First-principles data

Zn3BeS4 (P3m1) was studied in DFT (PBEsol), where its static k value equals 8.5.
InCuC4N4 (P-43m) was studied in DFT (r2SCAN), where its static k value equals 3.4.
BaKP (F-43m) was studied in DFT (PBEsol) (remark: doubtful), where its static k value equals 10.6.
Mg3CdSSeTe2 (Cm) (at 3 GPa) was studied in DFT (PBEsol), where its static k value equals 8.1.